ωB97X-D3(BJ) gives gaseous Ta(OEt)5⁻ (doublet, anion of: pentaethoxotantalum) (remark: the ion is at best metastable) a shortest central atom–ligand distance d(Ta–O) of 1.961 Å, a longest Ta(center)–O(ligand) distance of 2.051 Å, a smallest ∠(O–Ta–O) of 87 ° and a maximum O-Ta-O angle of 176 °.